Calculated properties

With LAK on r2SCAN geometries, we obtain for an O atom (bonded to 3 In and 1 Zn; 3.54 Å from the defect) at interstitial H (charge -1; as a hydroxyl; nearest metals Zn at 2.4 Å, Zn at 2.5 Å, Zn at 2.6 Å, In at 3.3 Å and Ga at 3.4 Å) in underdense amorphous InGaZnO4 of density 5.53 g/cm³ (remark: such values missed their lab check; a learned potential made the glass; it may ionize in a larger cell; metals trap two of the electrons, and in HSE06 such forms are almost never as stable as charge +1; includes a lasting rearrangement of the glass) a C_Q(¹⁷O) of 2.75 MHz.